Simulation summary

1. WNi₃Zn₂ (P4/mmm, no. 123): rev-vdW-DF2 formation energy -0.17 eV/atom
2. Ti₄N₄At₃Br (Fmm2, no. 42): r2SCAN+D3(BJ) formation energy -1.46 eV/atom
3. AuCu₄In (F-43m, no. 216): PBEsol formation energy -0.03 eV/atom
4. Mg4SnGeO8 (P3m1): r2SCAN+D3(BJ)-ATM formation energy -2.42 eV/atom